Calculated properties

At the hybrid DFT (HSE06) level, a V_Si center in 4H-silicon carbide (space group P6_3mc, #186) (4H polytype, charge -2, spin 1, on the quasi-cubic site of Si, about Cs symmetry, nucleus: C with 4 Si at 1.87 to 1.91 Å, 2.95 Å from the atom with the most spin, mean of 2 alike) (remark: not fully relaxed) shows a ¹³C hyperfine A-tensor eigenvalue closest to zero of 7.67 MHz, a ¹³C hyperfine tensor eigenvalue with the second-largest absolute value of 7.73 MHz, a ¹³C hyperfine tensor eigenvalue with the largest absolute value of 13.0 MHz and a core-polarization contribution to the ¹³C isotropic hyperfine coupling constant of -1.64 MHz.

According to hybrid DFT (HSE06), a F_C center in cubic diamond (carbon) (charge -2, spin 1/2, about Cs symmetry, nucleus: C with 3 C at 1.46 to 1.48 Å, with the most spin) has a ¹³C hyperfine A-tensor eigenvalue closest to zero of 99.8 MHz, a ¹³C hyperfine tensor eigenvalue with the second-largest absolute value of 100 MHz, a ¹³C hyperfine tensor eigenvalue with the largest absolute value of 307 MHz and a core-polarization contribution to the ¹³C isotropic hyperfine coupling constant of -81.9 MHz.